Calculated properties

r2SCAN-L run on tetragonal Hf2 Rh1 Zr1 (P4/mmm) finished: density of states within about 0.2 eV of the Fermi energy = 0.980 states/eV per atom